DFT results

## MgGa$_2$SiN$_4$ (I$\bar{4}$2m, No. 121), Sn atom occupying a Ga lattice site, in the growth that favours it most
r2SCAN with HSE06 band edges results
remark: further charges may be stable
formation energy with Fermi level at valence band top (charge +1): -0.63 eV
formation energy with Fermi level at valence band top (charge -1): 7.79 eV

## copper scandium gallium oxide (Cu$_2$ScGaO$_4$) (P$\bar{3}$m1, No. 164), Er atom occupying a Cu lattice site, in the growth that favours it most
r2SCAN with HSE06 band edges results
remark: further charges may be stable
formation energy with Fermi level at valence band top (charge +2): 1.68 eV
formation energy with Fermi level at valence band top (charge +1): 3.97 eV
formation energy with Fermi level at valence band top (charge 0): 6.44 eV

## Al2Si2O7 (C2/c), N on O's site, site 8f at 0.22 0.27 0.37, in the growth that favours it most
r2SCAN with HSE06 band edges results
remark: further charges may be stable
formation energy with Fermi level at valence band top (charge 0): 2.55 eV
formation energy with Fermi level at valence band top (charge -1): 5.53 eV

## HfS2 (P63/mmc), P on S's site, in the growth that favours it most
r2SCAN+rVV10 with HSE06 band edges results
formation energy with Fermi level at valence band top (charge +3): -0.15 eV
formation energy with Fermi level at valence band top (charge +2): 0.71 eV
formation energy with Fermi level at valence band top (charge 0): 2.05 eV
formation energy with Fermi level at valence band top (charge -1): 2.80 eV

## defect chalcopyrite ZnGa$_2$Se$_4$ (I$\bar{4}$, No. 82), Zn vacancy, in the growth that favours it most
r2SCAN with HSE06 band edges results
formation energy with Fermi level at valence band top (charge +2): 1.29 eV
formation energy with Fermi level at valence band top (charge -1): 2.16 eV
formation energy with Fermi level at valence band top (charge -2): 3.26 eV

## MgCd$_2$Se$_2$S (Cmc2$_1$, No. 36), Cd vacancy, in the growth that favours it most
r2SCAN+rVV10 with HSE06 band edges results
formation energy with Fermi level at valence band top (charge -2): 4.58 eV

## Mg$_2$Cd$_2$Te$_3$Se (C2, No. 5), Al atom occupying a Mg lattice site, in the growth that favours it most
r2SCAN+rVV10 with HSE06 band edges results
formation energy with Fermi level at valence band top (charge +1): -1.30 eV
formation energy with Fermi level at valence band top (charge 0): 0.99 eV
formation energy with Fermi level at valence band top (charge -1): 3.77 eV

## alpha-Sr$_3$(PO$_4$)$_2$, F atom occupying an O lattice site, site 6c at 0 0 0.33, in the growth that favours it most
r2SCAN with HSE06 band edges results
remark: further charges may be stable
formation energy with Fermi level at valence band top (charge +1): -2.14 eV
formation energy with Fermi level at valence band top (charge 0): 3.36 eV
formation energy with Fermi level at valence band top (charge -1): 7.74 eV

## Ir2S3 (Pbcn), O on S's site, site 4c at 0 0.55 0.25, in the growth that favours it most
r2SCAN with HSE06 band edges results
formation energy with Fermi level at valence band top (charge 0): 0.83 eV
formation energy with Fermi level at valence band top (charge -1): 2.63 eV
formation energy with Fermi level at valence band top (charge -2): 4.65 eV

## yttrium scandium nitride (Y$_5$ScN$_6$) (C2/m, No. 12), Co atom occupying a Sc lattice site, in the growth that favours it most
r2SCAN with HSE06 band edges results
remark: further charges may be stable
formation energy with Fermi level at valence band top (charge +1): 2.48 eV
formation energy with Fermi level at valence band top (charge 0): 2.81 eV
formation energy with Fermi level at valence band top (charge -1): 3.44 eV
formation energy with Fermi level at valence band top (charge -2): 4.61 eV

## C$_{10}$H$_8$Cl$_4$O$_6$Pb (C2/c, No. 15), N atom occupying an O lattice site, site 8f at 0.12 0.09 0.71, in equilibrium with the phases into which the crystal would decompose
r2SCAN+rVV10 with HSE06 band edges results
formation energy with Fermi level at valence band top (charge +1): 2.35 eV
formation energy with Fermi level at valence band top (charge 0): 3.16 eV
formation energy with Fermi level at valence band top (charge -1): 5.09 eV

## chalcopyrite BeSnP$_2$, C atom occupying a P lattice site, in the growth that favours it most
r2SCAN with HSE06 band edges results
formation energy with Fermi level at valence band top (charge 0): 3.02 eV
formation energy with Fermi level at valence band top (charge -1): 3.07 eV

## IrSbAs (P2$_1$/c, No. 14), Ge atom occupying an As lattice site, in the growth that favours it most
r2SCAN with HSE06 band edges results
formation energy with Fermi level at valence band top (charge 0): 0.53 eV
formation energy with Fermi level at valence band top (charge -1): 0.54 eV

## ordered Mg$_{0.25}$Zn$_{0.75}$Se (I$\bar{4}$2m, No. 121), Se antisite on the Zn site, site 2b at 0 0 0.5, in the growth that favours it most
r2SCAN with HSE06 band edges results
formation energy with Fermi level at valence band top (charge +2): 0.73 eV
formation energy with Fermi level at valence band top (charge +1): 1.04 eV
formation energy with Fermi level at valence band top (charge 0): 1.77 eV
formation energy with Fermi level at valence band top (charge -1): 3.63 eV
formation energy with Fermi level at valence band top (charge -2): 5.62 eV

## copper hafnium selenide (Cu$_2$HfSe$_3$) (C2/m, No. 12), Mg atom occupying a Cu lattice site, site 4i at 0.04 0 0.16, in the growth that favours it most
r2SCAN with HSE06 band edges results
formation energy with Fermi level at valence band top (charge +1): 0.47 eV
formation energy with Fermi level at valence band top (charge 0): 1.68 eV

## zircon-type YVO$_4$, vanadium self-interstitial, in the growth that favours it most
r2SCAN with HSE06 band edges results
remark: further charges may be stable
formation energy with Fermi level at valence band top (charge +5): -8.34 eV
formation energy with Fermi level at valence band top (charge +4): -8.16 eV
formation energy with Fermi level at valence band top (charge +3): -7.20 eV
formation energy with Fermi level at valence band top (charge +2): -5.10 eV
formation energy with Fermi level at valence band top (charge +1): -1.74 eV